Q: What does DFT-PBEsol give for cubic K2SiF6 (space group Fm-3m)?
A: The electron effective mass is 0.56 m_e.

Task: estimate the r2SCAN+D3(BJ) result for ordered Sn0.5Ge0.25Si0.25O2 (space group Cmm2).
Answer: electron effective mass 0.26 m_e

Task: estimate the DFT-PBE result for CuAu-ordered Al0.5In0.5As (space group P-4m2).
Answer: electron effective mass 0.06 m_e

Q: What does DFT-PBE give for the zirconium tin sulfide ZrSn3S8 (space group R-3m) (+1.6% uniaxial strain along [0001])?
A: The electron effective mass is 0.49 m_e.

Q: What does DFT-PBEsol give for Sr2SnTiO6 (space group Fm-3m) (at 15 GPa) (remark: doubtful)?
A: The electron effective mass is 2.92 m_e.

Q: What does LAK give for the lanthanum yttrium scandium oxide LaY2ScO6 (space group P3m1)?
A: The electron effective mass is 1.29 m_e.

Task: estimate the DFT-PBE result for Ba2Br2O (space group Cmmm).
Answer: electron effective mass 0.62 m_e

Task: estimate the DFT-PBE result for rorisite (CaClF) (space group P4/nmm) (+2.4% biaxial strain in the (100) plane).
Answer: electron effective mass 0.75 m_e

Q: What does rev-vdW-DF2 give for HfSSe (space group P3m1)?
A: The electron effective mass is 0.51 m_e.

Task: estimate the RPBE result for ordered Mg0.4Cd0.4Hg0.2Se (space group P3m1).
Answer: electron effective mass 0.10 m_e

Task: estimate the DFT (LDA) result for Na2NbBiO6 (space group R3) (remark: doubtful).
Answer: electron effective mass 0.60 m_e

Q: What does RPBE give for ordered In0.5Ga0.5N (space group Cm) (+1.5% uniaxial strain along [100])?
A: The electron effective mass is 0.05 m_e.

Q: What does GLLB-SC give for Li2TaNbO6 (space group R-3) (at 12 GPa)?
A: The electron effective mass is 0.87 m_e.

Q: What does DFT-r2SCAN give for Li2Cu2NCl (space group Immm) (+1% biaxial strain in the (010) plane) (remark: doubtful)?
A: The electron effective mass is 0.68 m_e.

Task: estimate the DFT-PBE result for Cd2ZrTiO4S2 (space group I4mm).
Answer: electron effective mass 0.36 m_e

Q: What does DFT-PBE give for ordered Hf0.5Zr0.5O2 (space group Pc) (+1% uniaxial strain along [001], other dimensions held) (remark: doubtful: differences from other cells or methods may come from unequal k-meshes, smearings or other settings)?
A: The electron effective mass is 1.82 m_e.

Q: What does DFT-PBE give for the cadmium zinc niobium oxide CdZnNb2O7 (space group C2) (remark: doubtful)?
A: The electron effective mass is 1.44 m_e.

Q: What does WC give for GaAlN2 (space group P3m1) (+2% biaxial strain in the (0001) plane)?
A: The electron effective mass is 0.23 m_e.

Q: What does DFT-PBEsol give for cinnabar (mercuric sulfide) (space group P3_221)?
A: The electron effective mass is 0.79 m_e.
In the lab, HgS (sphalerite, F-43m) shows an electron mass of 0.045 m_e.

Q: What does DFT-PBEsol give for cubic perovskite AlLaO3 (+3% uniaxial strain along [110])?
A: The electron effective mass is 0.51 m_e.

Task: estimate the DFT-PBE result for ordered Sc0.5In0.25Al0.25N (space group Pmmm) (+1.5% biaxial strain in the (001) plane, other dimensions held).
Answer: electron effective mass 0.20 m_e

Task: estimate the DFT-PBE result for ordered Mg0.25Zn0.75Se (space group Pm).
Answer: electron effective mass 0.12 m_e

Task: estimate the vdW-DF-cx result for MgSnO2 (space group P4mm).
Answer: electron effective mass 0.50 m_e

Task: estimate the DFT-PBEsol result for ordered Mg0.25Cd0.375Zn0.375O (space group P3m1) (remark: doubtful: the gap is so narrow that the bands may be inverted).
Answer: electron effective mass 0.12 m_e